Calculated properties

When the (110) surface of GeTe2 (germanium ditelluride) (I-42d, no. 122) (8.3 Å thick) is calculated with HSE12, the calculated bandgap energy is 0.63 eV. In the lab, GeTe2 (cubic) shows an optical gap of 0.7 eV (film, annealed at 200 °C, crystallised, some Te-Te bonds, Tauc plot).
We ran r2SCAN on the (100) surface of BaMn2Ge2 (I4/mmm) (4.0 Å film) and found that its calculated bandgap energy is 0.00 eV.
When the (0001) surface of ScPd2In2 (P-3m1) (16.4 Å film) is calculated with HSE06, the calculated bandgap energy is 0.00 eV.
We ran HSE06+D3(BJ) on a nanosheet of HfTiVSe6 (Cm, no. 8) (2-layer-thick film) and found that its calculated bandgap energy is 0.00 eV.
When BaVF6 (11-20) (R-3m, no. 166) (3.7 Å thick) is calculated with HISS, the calculated bandgap energy is 4.81 eV.
We ran HSE06 on Ni5Cu (101) (P4/mmm, no. 123) (4.8 Å thick) and found that its calculated bandgap energy is 0.00 eV.
We ran HISS on Cd2Zn3SSe4 (C2, no. 5) and found that its calculated bandgap energy is 2.46 eV.
When SrCaCr2O8 (I-4m2) is calculated with HSE06, the calculated bandgap energy is 3.93 eV.
When Ti2NbGe2 (100) (P4/mbm, no. 127) (13.6 Å thick) is calculated with HSEsol, the calculated bandgap energy is 0.00 eV.
We ran HISS+SOC on La2AgP2O (110) (C2/m, no. 12) (4.0 Å thick) and found that its calculated bandgap energy is 1.29 eV.
We ran LDA on a nanosheet of BiSbSTe2 and found that its calculated bandgap energy is 0.72 eV.
When K4AgCl5 (100) (I4, no. 79) (4.8 Å thick) is calculated with PBEsol, the calculated bandgap energy is 2.84 eV.